First-principles data

We ran MACE-MPA-0 (machine-learned potential) on Au4Ag4Cd in I4/mmm and found that its lowest ω_opt(Γ) (< 0 if imaginary) is 57.51 cm⁻¹. When Ti3WAlCo in Amm2 is calculated with PET-OMat-S (machine-learned potential), the lowest ω_opt(Γ) (< 0 if imaginary) is 99.04 cm⁻¹. We ran PET-OMat-S (machine-learned potential) on Co3Al2Si in P-3m1 and found that its lowest ω_opt(Γ) (< 0 if imaginary) is 196.1 cm⁻¹. We ran MACE-MPA-0 (machine-learned potential) on ZrIr3Ge4 in Pm and found that its lowest ω_opt(Γ) (< 0 if imaginary) is 64.48 cm⁻¹. When GaBr2I in C2/m is calculated with rev-vdW-DF2, the lowest ω_opt(Γ) (< 0 if imaginary) is 47.99 cm⁻¹. We ran MACE-MPA-0 (machine-learned potential) on Fe7Ni2 in P-31m and found that its lowest ω_opt(Γ) (< 0 if imaginary) is 91.83 cm⁻¹. When RuAlCo in Pmm2 is calculated with PET-OMat-S (machine-learned potential) (remark: not the ground state), the lowest ω_opt(Γ) (< 0 if imaginary) is 132.7 cm⁻¹. When KAg2BiCl6 in R-3 is calculated with PET-MAD-S 1.6 (machine-learned potential), the lowest ω_opt(Γ) (< 0 if imaginary) is 33.40 cm⁻¹. We ran PET-OMat-S (machine-learned potential) on Co6Zn3Al2Ga in Cmmm and found that its lowest ω_opt(Γ) (< 0 if imaginary) is 89.88 cm⁻¹. When C18H16S2 in P2_1/c is calculated with r2SCAN+D3(BJ), the lowest ω_opt(Γ) (< 0 if imaginary) is 34.18 cm⁻¹. When Cd4Zn4Se7Te in Pmm2 is calculated with PET-OMat-S (machine-learned potential), the lowest ω_opt(Γ) (< 0 if imaginary) is 37.91 cm⁻¹. We ran MACE-MPA-0 (machine-learned potential) on CaCoRuGe2 in I-4m2 and found that its lowest ω_opt(Γ) (< 0 if imaginary) is 116.8 cm⁻¹. We ran HSE06 hybrid DFT on Ni2AuTe6 in P-31m and found that its lowest ω_opt(Γ) (< 0 if imaginary) is -41.98 cm⁻¹. We ran rVV10 on HgGeTe in P3m1 and found that its lowest ω_opt(Γ) (< 0 if imaginary) is 53.26 cm⁻¹. We ran MACE-MPA-0 (machine-learned potential) on GdFeGe2 in Cmcm and found that its lowest ω_opt(Γ) (< 0 if imaginary) is -51.77 cm⁻¹. When BaSrIn2Sb2 in P-3m1 is calculated with PET-MAD-S 1.6 (machine-learned potential), the lowest ω_opt(Γ) (< 0 if imaginary) is 56.94 cm⁻¹. When NaCaP in F-43m is calculated with PBEsol+D3, the lowest ω_opt(Γ) (< 0 if imaginary) is 206.9 cm⁻¹. When Al2GaPAs2 in Imm2 (shear strain of +6.75% between the [100] and [001] directions) is calculated with GGA-PBEsol, the lowest ω_opt(Γ) (< 0 if imaginary) is 89.61 cm⁻¹. When FePtPdCu in F-43m is calculated with GGA-PBEsol, the lowest ω_opt(Γ) (< 0 if imaginary) is 137.3 cm⁻¹. We ran GGA-PBEsol on BiGaTeO6 in P312 and found that its lowest ω_opt(Γ) (< 0 if imaginary) is 107.9 cm⁻¹, its mean electronic dielectric constant ε∞ is 5.174, its mean long-wavelength refractive index is 2.275 and its refractive index difference ne − no is 0.012. We ran SevenNet-l3i5 (machine-learned potential) on ordered Sr0.25Ca0.75O3 in C2 and found that its lowest ω_opt(Γ) (< 0 if imaginary) is 86.11 cm⁻¹. We ran GGA-PBEsol on Mg3PN3 in P63/mmc and found that its lowest ω_opt(Γ) (< 0 if imaginary) is -425.6 cm⁻¹. We ran PET-MAD-S 1.6+D3(BJ) (machine-learned potential) on ordered In0.75Ga0.25Se in R3m and found that its lowest ω_opt(Γ) (< 0 if imaginary) is 18.78 cm⁻¹. We ran MACE-MPA-0 (machine-learned potential) on CuNiS2 in P63/mmc and found that its lowest ω_opt(Γ) (< 0 if imaginary) is 39.67 cm⁻¹.